r²SCAN+rVV10 gives a film of NbAs (001) on PbS (100) a shortest distance across of 2.47 Å and an interface dipole of -0.0169 eV.

r²SCAN+rVV10 predicts that Cmcm YSi(111) on F-43m ZnS(110) has a shortest distance across of 2.43 Å and an interface dipole of -0.927 eV.

r²SCAN+rVV10 predicts that a film of Ir$_{2}$P (110) on cubic ZnS (110) has a shortest distance across of 2.31 Å and an interface dipole of 0.0499 eV.

r²SCAN+rVV10 predicts that a film of CoGa$_{3}$ (100) on ZnTe (110), coincidence cell 2 has a shortest distance across of 2.51 Å and an interface dipole of -0.360 eV.

r²SCAN+rVV10 predicts that a film of TaSb$_{2}$ (10-1) on SrGd$_{2}$O$_{4}$ (001) has a shortest distance across of 1.92 Å and an interface dipole of 1.18 eV.

r²SCAN+rVV10 gives a film of Gd$_{2}$BiO$_{2}$ (101) on orthorhombic BiVO$_{4}$ (010) a shortest distance across of 2.27 Å and an interface dipole of -2.86 eV.

r²SCAN+rVV10 gives a film of CrO$_{2}$ (101) on VH$_{2}$ (111) a shortest distance across of 1.78 Å and a contact potential of 1.41 eV.

r²SCAN+rVV10 gives a film of Pt (111) on cubic C (110), coincidence cell 3 a shortest distance across of 2.06 Å.

r²SCAN+rVV10 predicts that Pmn21 WTe2(001) on P63mc GaN(10-10) has a shortest distance across of 3.10 Å and an interface dipole of -0.309 eV.

r²SCAN+rVV10 predicts that a film of NdSb (100) on ZnO (10-10) has a shortest distance across of 2.35 Å and an interface dipole of -0.570 eV.

r²SCAN+rVV10 gives P63/mmc Tm(0001) on P63mc GaN(10-10) a shortest distance across of 2.38 Å and an interface dipole of -0.302 eV.

r²SCAN+rVV10 gives a film of CuAl (11-2) on CaO (100) a shortest distance across of 1.84 Å and an interface dipole of 2.44 eV.

r²SCAN+rVV10 predicts that a film of Ag (110) on SnO$_{2}$ (100), coincidence cell 2 has a shortest distance across of 2.25 Å and an interface dipole of -1.83 eV.

r²SCAN+rVV10 predicts that Pm-3m TmTl(100) on Pnma CaTiO3(010), fit 4 has a shortest distance across of 2.27 Å and an interface dipole of -0.442 eV.

r²SCAN+rVV10 gives a film of Pt$_{6}$Si$_{5}$ (001) on tetragonal ZrO$_{2}$ (101) a shortest distance across of 1.70 Å and an interface dipole of 0.783 eV.

r²SCAN+rVV10 predicts that a film of Sn (101) on MgO (100) has a shortest distance across of 3.08 Å and an interface dipole of 0.676 eV.

r²SCAN+rVV10 predicts that a film of YZn (110) on AlGaN$_{2}$ (100) [wurtzite (11-20)] has a shortest distance across of 2.17 Å and an interface dipole of -0.784 eV.

r²SCAN+rVV10 gives a film of Pt (110) on Sm$_{2}$O$_{2}$Te (103) a shortest distance across of 2.10 Å and an interface dipole of 1.74 eV.

r²SCAN+rVV10 gives a film of ZnV$_{2}$O$_{6}$ (201) on cubic C (100) a shortest distance across of 1.22 Å.

r²SCAN+rVV10 predicts that a film of CuTe (001) on NaCl (100) has a shortest distance across of 3.43 Å and an interface dipole of -0.0495 eV.

r²SCAN+rVV10 gives a film of Ti (10-10) on CuRhO$_{2}$ (01-12) a shortest distance across of 1.86 Å and an interface dipole of -0.433 eV.

r²SCAN+rVV10 predicts that Cmcm Nb2B3(010) on R-3c Ga2O3(01-12) has a shortest distance across of 2.16 Å and an interface dipole of -0.264 eV.

r²SCAN+rVV10 predicts that a film of AuSn$_{4}$ (010) on hexagonal CdS (10-10) has a shortest distance across of 2.62 Å and an interface dipole of -0.537 eV.

r²SCAN+rVV10 predicts that P21/m MoTe2(001) on I41/amd YVO4(100) has a shortest distance across of 3.27 Å and an interface dipole of -0.327 eV.